Calculated properties

Crystal	Case	Method	Remark	log10 relative uptake rate of Ru(0001) with respect to the H-terminated surface of SiC at 150 °C	log10 relative uptake rate of Ru(0001) with respect to the H-terminated surface of SiC at 250 °C	log10 relative uptake rate of Ru(0001) with respect to the H-terminated surface of SiC at 350 °C
bare Ru(0001) versus 4H-SiC(0001), with one H on each top Si atom	initial uptake of tricarbonyl(2,3-dimethylbutadiene)ruthenium with no inhibitor, precursor at 10 Pa	transition-state theory on r2SCAN+rVV10 (no better than guessing on published processes)	this method missed its lab check on sticking probabilities; first steps on ideal surfaces, not a film's selectivity; this approach missed its lab check on selectivity; uptake on Ru(0001) may be too high	20.7	17.5	15.3